First-principles data

Pb2Lu2ZnW2O12 (R-3) by MACE-MPA-0+D3(BJ) (machine-learned potential) -> volume per atom 12.7 Å³ per atom